Relaxed structures from a DFT study of As on Ga's site at the As core of the perfect 60° dislocation in GaAs (F-43m)

They can include metastable forms and reference structures, such as a clean host or a free molecule. Learned potentials proposed many of the starting structures, and made any amorphous part.

The defect in the dipole's cell (As289Ga287), relaxed in r2SCAN:
576
Lattice="18.9511 -19.7375 -0.8986 22.6495 19.7375 0.508 0 0 16.0337" pbc="T T T"
As 24.829 -0.436 -0.225
As 23.019 -3.711 0.015
Ga 18.341 -2.882 0.004
Ga 25.325 -2.874 0.017
Ga 23.183 -6.176 0.142
As 16.103 -3.752 0.087
As 20.613 -16.862 0.205
Ga 22.987 -16.034 0.198
As 23.187 -13.566 0.23
Ga 25.556 -12.775 0.244
As 25.607 -10.282 0.228
Ga 20.93 -9.455 0.22
As 20.876 -6.993 0.163
As 27.96 -6.928 0.208
Ga 16.27 -6.192 0.223
As 30.336 -3.439 0.191
Ga 16.114 -16.033 0.266
As 16.275 -13.578 0.325
Ga 18.58 -12.74 0.262
As 18.625 -10.284 0.264
Ga 27.953 -9.449 0.271
Ga 30.3 -5.996 0.274
Ga 14.071 -9.472 0.385
As 14.012 -7.049 0.39
Ga 11.635 -2.991 0.416
As 11.096 -0.617 0.405
As 11.788 -10.284 0.51
Ga 32.872 -2.739 0.495
Ga 9.477 -6.365 0.619
As 7.164 -7.048 0.722
As 9.47 -3.984 0.742
As 40.41 -0.435 0.661
As 33.496 -0.317 0.74
Ga 35.906 0.447 0.694
As 36.454 2.87 0.838
Ga 5.127 -2.895 0.868
Ga 7.96 0.295 1.032
Ga 1.177 0.44 1.043
Ga 32.139 3.973 1.009
Ga 34.448 7.048 0.96
As 5.599 -0.489 1.056
As 8.577 2.642 1.056
As 29.904 3.112 1.146
As 32.135 6.361 1.06
As 11.414 6.067 1.241
Ga 27.569 7.078 1.241
Ga 29.819 10.284 1.162
Ga 13.735 6.971 1.336
As 13.685 9.477 1.279
As 27.528 9.497 1.256
Ga 25.323 13.576 1.337
As 11.439 3.453 1.382
Ga 25.455 3.744 1.415
As 18.428 6.158 1.415
As 25.323 6.189 1.354
Ga 20.73 6.987 1.407
As 20.677 9.447 1.378
Ga 16.026 10.295 1.353
Ga 22.98 10.28 1.351
As 23.022 12.733 1.379
As 16.073 12.776 1.356
Ga 18.431 13.567 1.397
As 25.47 16.022 1.415
As 16.308 2.841 1.492
As 23.223 2.86 1.51
Ga 18.6 3.693 1.504
As 18.617 16.028 1.458
Ga 20.989 16.867 1.464
As 14.472 -0.545 1.564
Ga 16.701 0.385 1.682
Ga 23.628 0.42 1.737
As 21.373 -0.442 1.757
As 28.276 -0.359 1.772
As 19.524 -3.717 2.029
Ga 21.8 -2.884 1.99
As 26.606 -3.661 2.065
Ga 14.938 -2.936 2.077
Ga 28.949 -2.773 2.123
Ga 30.268 0.906 2.07
Ga 19.518 -16.023 2.222
Ga 22.041 -12.739 2.235
As 22.094 -10.272 2.226
Ga 24.425 -9.459 2.222
As 17.423 -7.011 2.227
As 24.391 -6.982 2.161
Ga 19.702 -6.172 2.16
Ga 26.718 -6.143 2.187
As 17.185 -16.882 2.258
As 19.708 -13.564 2.26
Ga 15.183 -12.724 2.344
As 29.127 -10.337 2.287
Ga 17.486 -9.457 2.274
As 31.477 -6.888 2.31
As 15.201 -10.289 2.373
Ga 12.869 -6.25 2.41
As 12.745 -3.835 2.397
Ga 10.643 -9.515 2.537
Ga 33.855 -6.12 2.456
As 34.01 -3.635 2.507
As 10.616 -7.117 2.596
Ga 36.445 -2.86 2.57
As 36.96 -0.43 2.687
Ga 39.34 0.423 2.677
Ga 6.078 -6.205 2.751
As 6.156 -3.777 2.845
Ga 8.457 -3.08 2.784
Ga 32.568 0.733 2.789
Ga 35.46 3.793 2.862
As 35.541 6.215 2.942
As 9.031 -0.708 3.049
As 2.237 -0.419 3.047
As 33.17 3.088 2.982
Ga 4.609 0.426 3.077
As 5.14 2.852 3.111
Ga 7.581 3.569 3.078
As 7.765 6.075 3.14
Ga 31.001 7.12 3.088
As 30.969 9.521 3.144
Ga 28.764 3.908 3.167
As 28.724 6.315 3.228
Ga 10.147 6.862 3.234
As 24.121 9.458 3.348
Ga 12.493 10.318 3.262
Ga 26.401 10.309 3.278
As 26.429 12.743 3.325
As 12.87 2.715 3.4
As 26.604 2.914 3.425
As 14.925 6.141 3.374
As 21.897 6.162 3.417
Ga 17.243 6.985 3.409
Ga 24.173 7.01 3.364
As 17.197 9.459 3.366
Ga 19.524 10.273 3.384
As 19.575 12.736 3.399
Ga 21.903 13.567 3.395
Ga 24.418 16.886 3.44
Ga 13.2 0.213 3.465
As 19.792 2.86 3.539
Ga 15.135 3.666 3.492
Ga 22.061 3.706 3.501
As 22.086 16.024 3.46
As 17.916 -0.446 3.733
Ga 20.175 0.411 3.723
Ga 27.047 0.497 3.724
As 24.828 -0.435 3.784
As 23.019 -3.711 4.024
Ga 18.343 -2.882 4.013
Ga 25.324 -2.873 4.026
Ga 23.183 -6.175 4.15
As 16.105 -3.753 4.1
As 20.614 -16.862 4.222
Ga 22.989 -16.031 4.216
As 23.192 -13.564 4.237
Ga 25.565 -12.784 4.24
As 25.611 -10.288 4.232
Ga 20.93 -9.454 4.228
As 20.876 -6.993 4.172
As 27.961 -6.931 4.213
Ga 16.27 -6.193 4.232
As 30.335 -3.438 4.199
Ga 16.114 -16.032 4.276
As 16.275 -13.577 4.333
Ga 18.58 -12.739 4.271
As 18.625 -10.283 4.273
Ga 27.957 -9.454 4.274
Ga 30.299 -5.995 4.282
Ga 14.07 -9.472 4.391
As 14.012 -7.049 4.395
Ga 11.64 -2.99 4.421
As 11.128 -0.609 4.361
As 11.788 -10.284 4.518
Ga 32.872 -2.738 4.504
Ga 9.479 -6.358 4.626
As 7.167 -7.045 4.731
As 9.47 -3.974 4.745
As 40.408 -0.436 4.674
As 33.497 -0.317 4.749
Ga 35.906 0.448 4.703
As 36.453 2.871 4.846
Ga 5.167 -2.859 4.875
Ga 32.137 3.972 5.017
Ga 34.447 7.048 4.967
As 5.705 -0.445 5.067
Ga 8.14 0.326 5.052
Ga 1.175 0.44 5.059
As 8.82 2.743 5.097
As 32.134 6.361 5.068
As 29.903 3.11 5.153
Ga 27.57 7.079 5.25
Ga 29.821 10.286 5.171
Ga 11.374 3.449 5.271
As 11.334 5.997 5.259
Ga 13.67 6.927 5.343
As 13.666 9.447 5.287
As 27.529 9.498 5.266
Ga 25.335 13.59 5.346
Ga 25.456 3.745 5.425
As 18.43 6.158 5.428
As 25.323 6.19 5.364
Ga 20.731 6.99 5.418
As 20.681 9.45 5.388
Ga 16.011 10.275 5.361
Ga 22.984 10.286 5.361
As 23.031 12.741 5.388
As 16.065 12.762 5.365
Ga 18.425 13.559 5.407
As 25.5 16.04 5.424
As 16.325 2.839 5.531
As 23.224 2.861 5.522
Ga 18.611 3.694 5.535
As 18.613 16.023 5.468
Ga 20.986 16.864 5.475
As 14.47 -0.542 5.584
Ga 16.703 0.384 5.696
Ga 23.629 0.421 5.747
As 21.374 -0.442 5.768
As 28.275 -0.36 5.781
As 19.524 -3.716 6.039
Ga 21.801 -2.884 6
As 26.606 -3.663 6.073
Ga 14.939 -2.933 6.09
Ga 28.948 -2.773 6.131
Ga 30.266 0.904 6.08
Ga 19.517 -16.02 6.231
Ga 22.043 -12.735 6.241
As 22.095 -10.269 6.234
Ga 24.427 -9.461 6.227
As 17.422 -7.009 6.237
As 24.392 -6.983 6.168
Ga 19.701 -6.171 6.168
Ga 26.718 -6.144 6.193
As 17.183 -16.881 6.269
As 19.709 -13.562 6.268
As 29.123 -10.326 6.301
Ga 17.485 -9.455 6.282
As 31.476 -6.889 6.317
Ga 15.181 -12.722 6.351
As 15.2 -10.287 6.38
Ga 12.87 -6.252 6.416
As 12.746 -3.837 6.402
Ga 10.643 -9.514 6.544
Ga 33.853 -6.122 6.464
As 34.009 -3.637 6.515
As 10.616 -7.116 6.603
Ga 36.444 -2.861 6.578
As 36.958 -0.43 6.696
Ga 39.338 0.423 6.687
Ga 6.077 -6.205 6.759
Ga 8.459 -3.091 6.794
Ga 32.567 0.733 6.796
As 6.157 -3.775 6.857
Ga 35.456 3.795 6.868
As 35.541 6.216 6.95
As 2.264 -0.416 7.048
As 33.168 3.088 6.989
As 9.045 -0.724 7.091
Ga 4.647 0.433 7.071
As 5.202 2.86 7.099
Ga 7.662 3.61 7.114
Ga 31.002 7.12 7.096
Ga 28.767 3.907 7.175
As 7.764 6.104 7.159
As 28.725 6.313 7.236
Ga 10.142 6.881 7.24
As 30.97 9.52 7.153
As 12.678 2.705 7.331
Ga 12.49 10.317 7.269
Ga 26.402 10.309 7.286
As 26.429 12.743 7.334
As 26.606 2.913 7.434
As 14.891 6.123 7.373
As 21.897 6.162 7.427
Ga 17.219 6.969 7.413
Ga 24.174 7.011 7.373
As 17.187 9.446 7.374
As 24.121 9.459 7.357
Ga 19.516 10.266 7.391
As 19.573 12.731 7.407
Ga 21.903 13.566 7.402
Ga 24.429 16.889 7.443
Ga 13.15 0.236 7.456
Ga 15.002 3.638 7.456
Ga 22.065 3.706 7.517
As 22.093 16.023 7.466
As 19.797 2.858 7.559
As 17.912 -0.445 7.748
Ga 20.173 0.409 7.735
Ga 27.047 0.497 7.733
As 24.829 -0.437 7.793
As 23.02 -3.712 8.033
Ga 18.342 -2.881 8.024
Ga 25.325 -2.874 8.034
As 16.104 -3.751 8.113
As 20.636 -16.86 8.218
Ga 23.022 -16.031 8.208
As 23.19 -13.562 8.245
As 25.609 -10.281 8.243
Ga 20.929 -9.451 8.236
As 20.876 -6.991 8.18
As 27.959 -6.926 8.223
Ga 16.27 -6.192 8.243
Ga 23.184 -6.176 8.158
As 30.335 -3.439 8.207
Ga 16.103 -16.029 8.279
As 16.274 -13.575 8.34
Ga 25.556 -12.773 8.259
Ga 18.579 -12.735 8.277
As 18.623 -10.279 8.282
Ga 27.954 -9.446 8.285
Ga 30.299 -5.995 8.29
Ga 14.071 -9.471 8.4
As 14.011 -7.049 8.404
Ga 11.642 -3.014 8.432
As 11.13 -0.64 8.399
As 11.788 -10.284 8.525
Ga 32.87 -2.739 8.512
Ga 9.476 -6.366 8.635
As 7.164 -7.048 8.739
As 40.418 -0.436 8.676
Ga 35.9 0.448 8.709
As 9.468 -3.984 8.756
As 33.491 -0.317 8.757
Ga 5.167 -2.858 8.887
As 36.446 2.871 8.853
Ga 32.139 3.973 9.026
Ga 34.447 7.048 8.976
As 5.702 -0.441 9.081
Ga 8.131 0.327 9.078
Ga 1.191 0.441 9.057
As 8.816 2.741 9.143
As 32.135 6.361 9.076
As 29.905 3.112 9.162
Ga 29.82 10.283 9.179
Ga 11.353 3.443 9.302
As 11.32 5.997 9.269
Ga 13.656 6.922 9.35
Ga 27.571 7.078 9.258
As 13.661 9.443 9.295
As 27.529 9.497 9.274
Ga 25.46 3.744 9.434
As 18.416 6.153 9.431
As 25.325 6.188 9.372
Ga 20.722 6.984 9.424
As 20.676 9.445 9.395
Ga 16.006 10.272 9.368
Ga 22.98 10.283 9.368
As 23.029 12.739 9.396
As 16.064 12.76 9.372
Ga 18.424 13.558 9.414
Ga 25.334 13.589 9.354
As 25.5 16.04 9.432
As 16.257 2.836 9.506
As 23.23 2.858 9.532
Ga 18.563 3.688 9.525
As 18.616 16.022 9.474
Ga 20.991 16.864 9.48
As 14.444 -0.535 9.583
Ga 16.677 0.387 9.7
As 21.373 -0.443 9.778
As 28.277 -0.36 9.789
Ga 23.629 0.418 9.756
As 19.523 -3.716 10.049
Ga 21.8 -2.885 10.009
As 26.607 -3.661 10.082
Ga 14.93 -2.924 10.096
Ga 28.949 -2.773 10.14
Ga 30.268 0.906 10.087
Ga 19.507 -16.02 10.218
Ga 22.04 -12.733 10.249
As 22.094 -10.268 10.24
Ga 24.426 -9.458 10.238
As 17.421 -7.007 10.249
As 24.391 -6.981 10.178
Ga 19.701 -6.171 10.178
Ga 26.718 -6.142 10.204
As 17.177 -16.881 10.265
As 19.707 -13.562 10.271
As 29.12 -10.322 10.311
Ga 17.485 -9.454 10.293
As 31.476 -6.889 10.326
Ga 15.182 -12.722 10.359
As 15.2 -10.287 10.39
Ga 12.871 -6.258 10.428
As 12.746 -3.845 10.417
Ga 33.852 -6.122 10.471
As 34.008 -3.637 10.521
Ga 10.644 -9.518 10.553
As 10.616 -7.121 10.611
Ga 36.443 -2.862 10.583
As 36.957 -0.431 10.699
Ga 39.336 0.423 10.684
Ga 6.076 -6.207 10.767
Ga 8.457 -3.096 10.804
Ga 32.568 0.734 10.808
As 6.155 -3.777 10.866
Ga 35.458 3.795 10.878
As 33.169 3.089 10.999
As 35.541 6.216 10.959
As 9.039 -0.728 11.11
As 2.26 -0.417 11.055
Ga 4.64 0.433 11.084
As 5.187 2.861 11.114
Ga 7.644 3.612 11.144
Ga 31.002 7.119 11.104
Ga 28.768 3.907 11.185
As 7.757 6.106 11.173
As 28.725 6.313 11.245
Ga 10.134 6.886 11.244
As 30.97 9.519 11.161
Ga 12.489 10.317 11.277
Ga 26.4 10.307 11.293
As 26.428 12.742 11.342
As 12.661 2.707 11.375
As 26.608 2.913 11.443
As 14.887 6.123 11.379
As 21.895 6.16 11.431
Ga 17.216 6.968 11.421
Ga 24.172 7.009 11.379
As 17.185 9.445 11.381
As 24.12 9.457 11.364
Ga 19.515 10.265 11.399
As 19.572 12.73 11.415
Ga 21.901 13.565 11.409
Ga 13.141 0.237 11.471
As 19.781 2.858 11.547
Ga 14.988 3.637 11.468
Ga 22.054 3.704 11.515
As 22.091 16.023 11.473
Ga 24.427 16.888 11.451
Ga 20.164 0.41 11.739
Ga 27.05 0.496 11.742
As 17.901 -0.443 11.751
As 24.831 -0.437 11.801
As 23.02 -3.712 12.041
Ga 18.337 -2.878 12.031
Ga 25.326 -2.875 12.043
As 16.097 -3.742 12.12
As 20.594 -16.863 12.212
Ga 22.956 -16.027 12.193
Ga 20.93 -9.454 12.245
As 20.877 -6.993 12.189
As 27.96 -6.926 12.233
Ga 23.184 -6.176 12.167
As 30.336 -3.437 12.215
Ga 16.114 -16.031 12.288
As 16.275 -13.577 12.348
As 23.184 -13.562 12.251
Ga 25.555 -12.774 12.276
Ga 18.58 -12.74 12.285
As 18.625 -10.284 12.29
As 25.607 -10.281 12.253
Ga 27.953 -9.447 12.297
Ga 16.266 -6.185 12.252
Ga 30.3 -5.994 12.298
Ga 14.071 -9.472 12.411
As 14.011 -7.049 12.416
Ga 11.637 -3.014 12.443
As 11.123 -0.641 12.419
As 11.788 -10.284 12.535
Ga 32.872 -2.737 12.519
Ga 9.476 -6.371 12.642
As 7.163 -7.052 12.746
As 40.403 -0.438 12.68
Ga 35.907 0.448 12.717
As 9.466 -3.991 12.765
As 33.498 -0.317 12.765
Ga 5.164 -2.862 12.897
As 36.454 2.871 12.861
Ga 32.139 3.973 13.036
Ga 34.448 7.048 12.985
As 5.694 -0.447 13.091
Ga 8.122 0.326 13.096
Ga 1.168 0.437 13.056
As 32.135 6.361 13.086
As 8.777 2.746 13.175
As 29.905 3.109 13.172
Ga 29.819 10.28 13.187
Ga 11.317 3.464 13.334
As 11.323 6.006 13.273
Ga 27.569 7.077 13.266
As 13.663 9.447 13.303
As 27.527 9.495 13.281
Ga 25.455 3.743 13.439
As 18.424 6.156 13.435
As 25.322 6.188 13.379
Ga 13.664 6.928 13.357
Ga 20.728 6.986 13.43
As 20.678 9.447 13.402
Ga 16.009 10.274 13.377
Ga 22.981 10.283 13.376
As 23.029 12.739 13.404
As 16.064 12.761 13.38
Ga 18.424 13.558 13.421
Ga 25.333 13.588 13.362
As 25.496 16.038 13.44
As 16.277 2.84 13.505
As 23.223 2.859 13.533
Ga 18.579 3.69 13.526
As 18.611 16.022 13.481
Ga 20.984 16.863 13.485
As 14.437 -0.517 13.603
Ga 16.68 0.389 13.711
As 21.372 -0.443 13.781
As 28.277 -0.36 13.798
Ga 23.628 0.419 13.761
Ga 21.799 -2.885 14.015
As 19.523 -3.717 14.054
As 26.607 -3.662 14.091
Ga 14.926 -2.914 14.108
Ga 28.95 -2.773 14.148
Ga 30.269 0.904 14.1
Ga 19.517 -16.022 14.239
Ga 24.425 -9.458 14.247
As 24.391 -6.982 14.187
Ga 19.701 -6.172 14.185
Ga 26.718 -6.143 14.213
As 17.184 -16.882 14.28
As 19.707 -13.565 14.283
Ga 22.039 -12.739 14.26
As 22.094 -10.272 14.251
As 29.122 -10.329 14.323
Ga 17.486 -9.457 14.299
As 17.422 -7.011 14.252
As 31.477 -6.888 14.334
Ga 15.183 -12.724 14.369
As 15.201 -10.289 14.399
Ga 12.87 -6.253 14.439
As 12.744 -3.839 14.429
Ga 33.854 -6.12 14.479
As 34.01 -3.635 14.53
Ga 10.643 -9.516 14.562
As 10.616 -7.118 14.621
Ga 36.445 -2.86 14.593
As 36.959 -0.43 14.71
Ga 39.34 0.423 14.698
Ga 6.074 -6.211 14.774
Ga 8.456 -3.102 14.811
Ga 32.571 0.733 14.814
As 6.151 -3.784 14.875
Ga 35.461 3.793 14.887
As 33.172 3.088 15.007
As 35.542 6.215 14.967
As 9.01 -0.737 15.129
As 2.228 -0.422 15.056
Ga 4.595 0.424 15.074
As 5.09 2.855 15.087
Ga 7.502 3.58 15.143
Ga 31.001 7.119 15.113
Ga 28.765 3.907 15.192
As 7.748 6.082 15.184
Ga 10.132 6.872 15.244
As 30.969 9.52 15.17
As 28.724 6.313 15.253
Ga 12.492 10.319 15.286
Ga 26.399 10.306 15.302
As 12.752 2.749 15.38
As 26.604 2.913 15.45
As 14.916 6.144 15.382
As 21.896 6.161 15.44
Ga 17.241 6.981 15.426
Ga 24.172 7.009 15.387
As 17.194 9.455 15.39
As 24.119 9.457 15.372
Ga 19.521 10.271 15.406
As 19.573 12.734 15.423
As 26.425 12.739 15.35
Ga 21.901 13.565 15.417
Ga 13.142 0.231 15.514
Ga 15.071 3.669 15.485
Ga 22.059 3.705 15.522
As 22.083 16.022 15.48
Ga 24.415 16.883 15.456
As 19.79 2.858 15.553
Ga 20.173 0.41 15.745
Ga 27.047 0.497 15.749
As 17.913 -0.445 15.754
